At the PBEsol level, AuCuIn₂Bi₄ in P3m1, No. 156 ((0001)-plane biaxial strain: +1%, cell clamped out of plane) shows a density of states within about 0.2 eV of the Fermi level of 0.504 states/eV per atom, an energy relative to the unstrained cell of 1.794 meV/atom and a mean in-plane stress, positive in tension of 1.206 GPa.
According to PBEsol, CdHfNbC in P2/m (remark: without LO-TO splitting) has a top optical phonon of 657 cm⁻¹.
According to SevenNet-l3i5 (machine-learned potential), BaCuO₆I in P-31c, No. 163 has a transverse speed of sound in a polycrystal of 2.588 km/s and an elastic Debye temperature of 346.8 K.
At the MACE-MPA-0 (machine-learned potential) level, ZrCoZn₅ in P4/mmm, No. 123 shows an elastic constant C44 of 65.73 GPa, a Poisson's ratio (Hill average) of 0.297, a longitudinal speed of sound in a polycrystal of 4.738 km/s, a transverse speed of sound in a polycrystal of 2.545 km/s and an elastic Debye temperature of 333.7 K.